DFT results

Q: What does r2SCAN with the RPA's correction give for a neutral N-site vacancy (VN) in wurtzite-derived Mg2PN3?
A: The formation energy of a neutral vacancy of the highest-electronegativity element, including the random phase approximation correction is 4.45 eV.